Simulation summary

[HSE06] NaHoS2 [R-3m] (remark: 4f levels left out): calculated lowest direct bandgap = 4.04 eV
[r2SCAN] Rb3MoO4F [R3m, No. 160]: calculated lowest direct bandgap = 5.15 eV